Simulation summary

S (C2/c), +1.5% biaxial strain in the (100) plane by rev-vdW-DF2 -> hole effective mass (harmonic mean over directions) 1.763 m₀, E_strained − E_unstrained 0.329 meV per atom, average in-plane stress (tensile positive) 0.184 GPa
tetragonal Al₄SnGeTe₂ (No. 82), uniaxially strained by -2.4% along [110] by GGA-PBEsol (remark: doubtful) -> hole effective mass (harmonic mean over directions) 0.182 m₀